First-principles data

DFT (r2SCAN) run on GaPdSc [Pnma] finished: electrical resistivity due to phonon scattering at room temperature in the direction of highest conductivity (r²SCAN plus any spin-orbit coupling correction) = 34.77 μΩ·cm
DFT (r2SCAN) run on In5CuCa [P4/mmm] finished: electrical resistivity due to phonon scattering at room temperature in the direction of highest conductivity (r²SCAN plus any spin-orbit coupling correction) = 14.74 μΩ·cm
DFT (r2SCAN) run on rock-salt scandium monosulphide, spin-orbit: if heavy finished: electrical resistivity due to phonon scattering at room temperature in the direction of highest conductivity (r²SCAN plus any spin-orbit coupling correction) = 31.75 μΩ·cm, resistivity anisotropy ρ_max/ρ_min (r2SCAN, with any spin-orbit correction) = 1.00, phonon contribution to the resistivity at 77 K from Ziman's formula with the r2SCAN functional and any spin-orbit coupling (SOC) correction = 5.37 μΩ·cm, d ln ρ_e-ph/dT at room temperature (r2SCAN, SOC-corrected where applicable) = 0.358 % per K, Drude momentum relaxation time of electrons at room temperature in r2SCAN, with any spin-orbit coupling correction included = 3.4 fs, unscreened plasma frequency (r2SCAN, spin-orbit corrected where applicable) = 6.70 eV
DFT (r2SCAN) run on bct indium metal finished: electrical resistivity due to phonon scattering at room temperature in the direction of highest conductivity (r²SCAN plus any spin-orbit coupling correction) = 9.99 μΩ·cm
DFT (r2SCAN) run on ScCuCd2 [I4/mmm] finished: electrical resistivity due to phonon scattering at room temperature in the direction of highest conductivity (r²SCAN plus any spin-orbit coupling correction) = 21.47 μΩ·cm
DFT (r2SCAN) run on MgLa3O [Pm-3m] finished: electrical resistivity due to phonon scattering at room temperature in the direction of highest conductivity (r²SCAN plus any spin-orbit coupling correction) = 26.01 μΩ·cm
DFT (r2SCAN) run on Ti5Si3 (pentatitanium trisilicide) [P63/mcm] finished: electrical resistivity due to phonon scattering at room temperature in the direction of highest conductivity (r²SCAN plus any spin-orbit coupling correction) = 30.14 μΩ·cm
DFT (r2SCAN) run on LaPd3Se4 [Pm-3n] finished: electrical resistivity due to phonon scattering at room temperature in the direction of highest conductivity (r²SCAN plus any spin-orbit coupling correction) = 76.91 μΩ·cm
DFT (r2SCAN) run on NiBe2 [Fddd] finished: electrical resistivity due to phonon scattering at room temperature in the direction of highest conductivity (r²SCAN plus any spin-orbit coupling correction) = 8.24 μΩ·cm
DFT (r2SCAN) run on ordered YMg0.5Zn1.5 [P-3m1] finished: electrical resistivity due to phonon scattering at room temperature in the direction of highest conductivity (r²SCAN plus any spin-orbit coupling correction) = 53.51 μΩ·cm
DFT (r2SCAN) run on Ti3ON [R3c] finished: electrical resistivity due to phonon scattering at room temperature in the direction of highest conductivity (r²SCAN plus any spin-orbit coupling correction) = 65.29 μΩ·cm
DFT (r2SCAN) run on InMoTi2 [Fm-3m], spin-orbit: if heavy finished: electrical resistivity due to phonon scattering at room temperature in the direction of highest conductivity (r²SCAN plus any spin-orbit coupling correction) = 29.65 μΩ·cm, resistivity anisotropy ρ_max/ρ_min (r2SCAN, with any spin-orbit correction) = 1.00, phonon contribution to the resistivity at 77 K from Ziman's formula with the r2SCAN functional and any spin-orbit coupling (SOC) correction = 3.96 μΩ·cm, d ln ρ_e-ph/dT at room temperature (r2SCAN, SOC-corrected where applicable) = 0.375 % per K, electron momentum relaxation time at room temperature (Drude model) = 14.1 fs, r2SCAN plasma frequency = 3.42 eV
DFT (r2SCAN) run on Cd15Mg2K2 [R-3m] finished: electrical resistivity due to phonon scattering at room temperature in the direction of highest conductivity (r²SCAN plus any spin-orbit coupling correction) = 32.46 μΩ·cm
DFT (r2SCAN) run on KCu3As2 [C2/m] finished: electrical resistivity due to phonon scattering at room temperature in the direction of highest conductivity (r²SCAN plus any spin-orbit coupling correction) = 17.70 μΩ·cm
DFT (r2SCAN) run on GaZr2N [P63/mmc] finished: electrical resistivity due to phonon scattering at room temperature in the direction of highest conductivity (r²SCAN plus any spin-orbit coupling correction) = 27.91 μΩ·cm
DFT (r2SCAN) run on D03 AlCu3 finished: electrical resistivity due to phonon scattering at room temperature in the direction of highest conductivity (r²SCAN plus any spin-orbit coupling correction) = 4.42 μΩ·cm
DFT (r2SCAN) run on Ti8C3N2 [C2/m] finished: electrical resistivity due to phonon scattering at room temperature in the direction of highest conductivity (r²SCAN plus any spin-orbit coupling correction) = 26.82 μΩ·cm
DFT (r2SCAN) run on Zr4Zn2O [C2/m] finished: electrical resistivity due to phonon scattering at room temperature in the direction of highest conductivity (r²SCAN plus any spin-orbit coupling correction) = 49.44 μΩ·cm
DFT (r2SCAN) run on Mn5Si3-type Zr5Si3 finished: electrical resistivity due to phonon scattering at room temperature in the direction of highest conductivity (r²SCAN plus any spin-orbit coupling correction) = 25.48 μΩ·cm
DFT (r2SCAN) run on Zr4C3N [R-3m], spin-orbit: if heavy finished: electrical resistivity due to phonon scattering at room temperature in the direction of highest conductivity (r²SCAN plus any spin-orbit coupling correction) = 11.46 μΩ·cm, resistivity anisotropy ρ_max/ρ_min (r2SCAN, with any spin-orbit correction) = 1.97, phonon contribution to the resistivity at 77 K from Ziman's formula with the r2SCAN functional and any spin-orbit coupling (SOC) correction = 0.79 μΩ·cm, d ln ρ_e-ph/dT at room temperature (r2SCAN, SOC-corrected where applicable) = 0.500 % per K, electron momentum relaxation time at room temperature (Drude model) = 18.71 fs, r2SCAN plasma frequency = 4.37 eV
DFT (r2SCAN) run on Pd2SrP2 [I4/mmm] finished: electrical resistivity due to phonon scattering at room temperature in the direction of highest conductivity (r²SCAN plus any spin-orbit coupling correction) = 13.86 μΩ·cm
DFT (r2SCAN) run on Sc2AsSe [P63/mmc] finished: electrical resistivity due to phonon scattering at room temperature in the direction of highest conductivity (r²SCAN plus any spin-orbit coupling correction) = 19.99 μΩ·cm
DFT (r2SCAN) run on GaCdNd [P63mc], spin-orbit: if heavy finished: electrical resistivity due to phonon scattering at room temperature in the direction of highest conductivity (r²SCAN plus any spin-orbit coupling correction) = 25.52 μΩ·cm, resistivity anisotropy ρ_max/ρ_min (r2SCAN, with any spin-orbit correction) = 3.43, phonon contribution to the resistivity at 77 K from Ziman's formula with the r2SCAN functional and any spin-orbit coupling (SOC) correction = 6.22 μΩ·cm, d ln ρ_e-ph/dT at room temperature (r2SCAN, SOC-corrected where applicable) = 0.350 % per K, Drude momentum relaxation time of electrons at room temperature in r2SCAN, with any spin-orbit coupling correction included = 47.0 fs, unscreened plasma frequency (r2SCAN, spin-orbit corrected where applicable) = 1.76 eV
DFT (r2SCAN) run on GaTi3O [Cmcm] finished: electrical resistivity due to phonon scattering at room temperature in the direction of highest conductivity (r²SCAN plus any spin-orbit coupling correction) = 27.02 μΩ·cm